Computed values

optB88-vdW+SOC gives TaPtAl (space group F-43m) a calculated width of the largest electronic gap close to EF of 0.414 eV and a calculated occupied-unoccupied gap of 0.414 eV.

LDA gives P substituting for As (site 3 of 5) in In4Al4As5Sb3 (space group Cm) (1 in 10) (remark: doubtful: it includes the strain energy of another functional's geometry) a substitution energy E_sub of -0.05 eV.

r²SCAN predicts that V_H⁰ (4-fold site) in CsNa₂H₃ (space group Immm, No. 71) (calculated in a cell of 30 atoms) has a calculated width of the largest electronic gap close to EF of 2.035 eV and a calculated occupied-unoccupied gap of 0.917 eV.

SevenNet-0 (machine-learned potential) gives Hf₂AlN (space group R3̄m, No. 166) a heat of formation of -1.13 eV atom⁻¹.